Task: estimate the HSE06 result for tetragonal lead tellurite(110) surface (space group P4_1) (outermost layer a half layer of Pb2Te2, subsurface O, from the bulk band edges).
Answer: electron affinity (EA) 1.95 eV

Task: estimate the HSE06 result for orthorhombic As1 La1 S3(100) surface (space group Pna2_1) (outermost layer S (out of AsS), subsurface As (out of AsS), La, S, S, S, S, La, AsS, AsS and La, from the bulk band edges).
Answer: electron affinity (EA) 3.43 eV

Task: estimate the r2SCAN+U result for rhombohedral Ag1 Co1 F3(01-12) surface (space group R-3c) (outermost layer AgF, subsurface F, from the bulk band edges).
Answer: electron affinity (EA) 4.13 eV

Task: estimate the HSE06 result for half-Heusler YPdSb(100) surface (outermost layer Pd, subsurface YSb, from the bulk band edges).
Answer: electron affinity (EA) 3.32 eV

Q: What does HSE06 give for rhombohedral gallium fluoride(01-12) surface (space group R-3c) (outermost layer a half layer of F, subsurface F and Ga, from the bulk band edges)?
A: The electron affinity (EA) is 5.57 eV.

Task: estimate the HSE06 result for monoclinic Mn2 Na3 O6 Sb1(10-1) surface (space group C2/m) (outermost layer O, subsurface Na3Mn2SbO4, from the bulk band edges).
Answer: electron affinity (EA) 1.86 eV

Task: estimate the HSE06 result for the (112) surface of tetragonal SiS2 (space group I-42d) (ending in half a plane of S over S and Si, from the bulk band edges).
Answer: electron affinity (EA) 3.31 eV

Task: estimate the r2SCAN+rVV10 result for monoclinic Ag1 Se4 Sn2 Y1(100) surface (space group P2/m) (outermost layer a half layer of YSn, subsurface 2 Se, from the bulk band edges).
Answer: electron affinity (EA) 3.49 eV